Calculations on MoWSe₂S₂ (P3m1) (at 300 K) with r2SCAN+rVV10 yield an upper cut-off frequency enclosing 50% of the integrated spectral thermal conductivity κ(ω) of 88 cm⁻¹ and an upper cut-off frequency enclosing 90% of the integrated spectral thermal conductivity κ(ω) of 138 cm⁻¹.
With r2SCAN+rVV10, we obtain for Sn₂ZnMgAs₄ (I4̄) (at 600 K) an upper cut-off frequency enclosing 50% of the integrated spectral thermal conductivity κ(ω) of 36 cm⁻¹ and an upper cut-off frequency enclosing 90% of the integrated spectral thermal conductivity κ(ω) of 86 cm⁻¹.
Calculations on CdHgTe₂ (Cm) (at 300 K) with r2SCAN+rVV10 yield an upper cut-off frequency enclosing 50% of the integrated spectral thermal conductivity κ(ω) of 27 cm⁻¹ and an upper cut-off frequency enclosing 90% of the integrated spectral thermal conductivity κ(ω) of 75 cm⁻¹.
With r2SCAN+rVV10, we obtain for Cu2HgSiTe3Se (Cm) (at 300 K) an upper cut-off frequency enclosing 50% of the integrated spectral thermal conductivity κ(ω) of 22 cm⁻¹ and an upper cut-off frequency enclosing 90% of the integrated spectral thermal conductivity κ(ω) of 77 cm⁻¹.
Calculations on double perovskite NbGaCa₂O₆ (at 300 K) with r2SCAN yield an upper cut-off frequency enclosing 50% of the integrated spectral thermal conductivity κ(ω) of 88 cm⁻¹ and an upper cut-off frequency enclosing 90% of the integrated spectral thermal conductivity κ(ω) of 238 cm⁻¹.
Calculations on Be₂MgAs₂ (P3̄m1) (at 300 K) with r2SCAN yield an upper cut-off frequency enclosing 50% of the integrated spectral thermal conductivity κ(ω) of 106 cm⁻¹ and an upper cut-off frequency enclosing 90% of the integrated spectral thermal conductivity κ(ω) of 177 cm⁻¹.
Calculations on CdEuB₅O₁₀ (P2₁/c) (at 300 K) with r2SCAN yield an upper cut-off frequency enclosing 50% of the integrated spectral thermal conductivity κ(ω) of 53 cm⁻¹ and an upper cut-off frequency enclosing 90% of the integrated spectral thermal conductivity κ(ω) of 226 cm⁻¹.
Calculations on Sr₅As₄ (Cmce) (at 600 K) with r2SCAN+rVV10 yield an upper cut-off frequency enclosing 50% of the integrated spectral thermal conductivity κ(ω) of 38 cm⁻¹ and an upper cut-off frequency enclosing 90% of the integrated spectral thermal conductivity κ(ω) of 118 cm⁻¹.
Calculations on VCu₃Te₃Se (R3m) (at 600 K) with r2SCAN yield an upper cut-off frequency enclosing 50% of the integrated spectral thermal conductivity κ(ω) of 34 cm⁻¹ and an upper cut-off frequency enclosing 90% of the integrated spectral thermal conductivity κ(ω) of 65 cm⁻¹.
With r2SCAN+rVV10, we obtain for CdTmCsTe₃ (Cmcm) (at 300 K) an upper cut-off frequency enclosing 50% of the integrated spectral thermal conductivity κ(ω) of 31 cm⁻¹ and an upper cut-off frequency enclosing 90% of the integrated spectral thermal conductivity κ(ω) of 77 cm⁻¹.
Calculations on Pa₂PbO₆ (P3̄m1) (at 300 K) with r2SCAN yield an upper cut-off frequency enclosing 50% of the integrated spectral thermal conductivity κ(ω) of 70 cm⁻¹ and an upper cut-off frequency enclosing 90% of the integrated spectral thermal conductivity κ(ω) of 383 cm⁻¹.
With r2SCAN+U, we obtain for VMgO₂ (Fd3̄m) (at 300 K) an upper cut-off frequency enclosing 50% of the integrated spectral thermal conductivity κ(ω) of 92 cm⁻¹ and an upper cut-off frequency enclosing 90% of the integrated spectral thermal conductivity κ(ω) of 240 cm⁻¹.
Calculations on TeSe₃O (P1) (at 300 K) with r2SCAN+rVV10 yield an upper cut-off frequency enclosing 50% of the integrated spectral thermal conductivity κ(ω) of 23 cm⁻¹ and an upper cut-off frequency enclosing 90% of the integrated spectral thermal conductivity κ(ω) of 72 cm⁻¹.
With r2SCAN, we obtain for Ca2RhSbO6 (P21/c) (at 300 K) an upper cut-off frequency enclosing 50% of the integrated spectral thermal conductivity κ(ω) of 83 cm⁻¹ and an upper cut-off frequency enclosing 90% of the integrated spectral thermal conductivity κ(ω) of 235 cm⁻¹.
Calculations on CrBe2 (P63/mmc) (at 600 K) with r2SCAN yield an upper cut-off frequency enclosing 50% of the integrated spectral thermal conductivity κ(ω) of 135 cm⁻¹ and an upper cut-off frequency enclosing 90% of the integrated spectral thermal conductivity κ(ω) of 431 cm⁻¹.
Calculations on LaRhO3 (Pnma) (at 300 K) with r2SCAN yield an upper cut-off frequency enclosing 50% of the integrated spectral thermal conductivity κ(ω) of 66 cm⁻¹ and an upper cut-off frequency enclosing 90% of the integrated spectral thermal conductivity κ(ω) of 194 cm⁻¹.
Calculations on Al₂La₂GeS₈ (Cmc2₁) (at 300 K) with r2SCAN yield an upper cut-off frequency enclosing 50% of the integrated spectral thermal conductivity κ(ω) of 37 cm⁻¹ and an upper cut-off frequency enclosing 90% of the integrated spectral thermal conductivity κ(ω) of 119 cm⁻¹.
With r2SCAN+rVV10, we obtain for magnesium thiogallate (R3̄m) (at 300 K) an upper cut-off frequency enclosing 50% of the integrated spectral thermal conductivity κ(ω) of 77 cm⁻¹ and an upper cut-off frequency enclosing 90% of the integrated spectral thermal conductivity κ(ω) of 130 cm⁻¹.
With r2SCAN, we obtain for PtSi₃As₂ (P1) (at 600 K) an upper cut-off frequency enclosing 50% of the integrated spectral thermal conductivity κ(ω) of 60 cm⁻¹ and an upper cut-off frequency enclosing 90% of the integrated spectral thermal conductivity κ(ω) of 102 cm⁻¹.
Calculations on MnBaP₂S₈ (P3̄) (at 600 K) with r2SCAN yield an upper cut-off frequency enclosing 50% of the integrated spectral thermal conductivity κ(ω) of 44 cm⁻¹ and an upper cut-off frequency enclosing 90% of the integrated spectral thermal conductivity κ(ω) of 213 cm⁻¹.
With r2SCAN+rVV10, we obtain for In4Te3 (Pnnm) (at 300 K) an upper cut-off frequency enclosing 50% of the integrated spectral thermal conductivity κ(ω) of 19 cm⁻¹ and an upper cut-off frequency enclosing 90% of the integrated spectral thermal conductivity κ(ω) of 55 cm⁻¹.
With r2SCAN, we obtain for β-lithium beryllium silicate (at 600 K) an upper cut-off frequency enclosing 50% of the integrated spectral thermal conductivity κ(ω) of 119 cm⁻¹ and an upper cut-off frequency enclosing 90% of the integrated spectral thermal conductivity κ(ω) of 256 cm⁻¹.
Calculations on Ba2Y2O5 (C2/m) (at 600 K) with r2SCAN yield an upper cut-off frequency enclosing 50% of the integrated spectral thermal conductivity κ(ω) of 51 cm⁻¹ and an upper cut-off frequency enclosing 90% of the integrated spectral thermal conductivity κ(ω) of 202 cm⁻¹.
Calculations on platinum(II) sulfate (P4₂/m) (at 600 K) with r2SCAN yield an upper cut-off frequency enclosing 50% of the integrated spectral thermal conductivity κ(ω) of 57 cm⁻¹ and an upper cut-off frequency enclosing 90% of the integrated spectral thermal conductivity κ(ω) of 147 cm⁻¹.